crystal & case & theory & remark & result \\
\hline
cubic Y2O3 & Ge replacing Y, Y sublattice position coordinated by 6 O atoms, mean separation 2.28 Å, total spin magnetization 0 μB (charge state +1), 1 μB (charge state 0) & hybrid DFT (HSE06) & one charge is never the lowest (negative U); one vibration describes it poorly; the host also self-traps holes; such values missed their lab check & PL band width W(0 K) for hole capture by the 0 state 0.46 eV \\
Ge(100)-(2×1) with one OH and one H coadsorbed on each dimer in a non-alternating arrangement along the row & I atom (in HISi; bonded to Si) of reacted SiH2I2 (split into H3IO2Si (with H2O2 from the slab, with no bond to the surface), H (on Ge) and I (on Ge)), coverage 0.78 × 10¹⁴ cm⁻² & r2SCAN+rVV10 & other products may be lower & bond distance R(I–Si) 2.47 Å; height h above the top non-H atom of the adsorbate-free slab 2.6 Å \\
near-interface oxygen interstitial in SiO2/4H-SiC(11-20) & amorphous SiO2 layer, 0.8 Å away from interface 1, bonded to 2 silicon atom(s) when the charge is 0 and 2 when it is -2 & TASK & one site in one model; a metastable level in HSE06; includes a wider rearrangement of the stack; its rebonding leaves an atom further out short of a bond; the defect moves or rebonds away from this site; not converged with the cell's size; its depth differs with its charge; the same calculation in HSE06 missed its lab check & (-1/-2) charge transition level above the VBM of 4H-SiC 1.92 eV \\
breakup of surface-bound HCOOH into adsorbed HCO and OH fragments on the (10-15) face of ruthenium already carrying 5.9 C2H5 per square nanometer & supercell area of 1.35 nm² & harmonic transition-state theory on optB88-vdW//rev-vdW-DF2 & the same calculation in rev-vdW-DF2 missed its lab check on clean surfaces' barriers; the layer rearranges into a higher form than its reference, and a lower one may exist; the layer has a lower arrangement that the search missed; the barrier may be too high, as the path starts above the reactants' lowest state; the search may have missed a lower arrangement of the layer & log10 k_fwd (s⁻¹) at 200 °C 6.3; log10 k_fwd (s⁻¹) at 300 °C 7.3; log10 k_fwd (s⁻¹) at 400 °C 7.9 \\